Within TASK, AgTaO3 (C2/m) ((010) in-plane biaxial strain of -1.6%) is found to have a theoretical band gap of 2.87 eV. Within DFT (LDA), CoNiAg4 (P4/mmm) is found to have an electronic density of states near the Fermi level (within about 0.2 eV) of 0.974 states/eV per atom, an electron spin polarization in an energy window around EF of -49.18 % and a largest on-site spin moment of 1.710 Bohr magnetons. Within PET-MAD-S 1.6 (machine-learned potential), GaAl2B2N5 (Cm) (sheared by +5.4% between the [001] and [010] axes) is found to have a lowest zone-center optical phonon frequency (negative if imaginary) of 178.6 cm⁻¹. Within r²SCAN+SOC, ordered NbTaGe0.5Si0.5 (P4mm) is found to have a theoretical band gap of 0.00 eV. Within PBEsol+SOC, LaAuPd2 (R3m) (using the LaAuCu2 cell parameters) is found to have a theoretical band gap of 0.00 eV. Ca2NBr (R3m) was studied in PET-OMat-S (machine-learned potential), where its Hill-averaged shear modulus GH equals 29.13 GPa, its VRH Young's modulus equals 73.91 GPa, its elastic stiffness coefficient c11 equals 113.8 GPa, its elastic stiffness coefficient c12 equals 34.26 GPa, its elastic stiffness coefficient c13 equals 18.84 GPa and its elastic stiffness coefficient c33 equals 109.4 GPa. ordered Mg0.75Zn0.25O (C2/m) (+1.5% biaxial strain parallel to (100), zero out-of-plane strain) was studied in DFT-PBEsol, where its strain energy equals 4.994 meV/atom and its mean in-plane stress σ∥ (positive = tensile) equals 5.876 GPa. Within revTPSS, A15 V3Ga is found to have an electronic density of states near the Fermi level (within about 0.2 eV) of 1.786 states/eV per atom.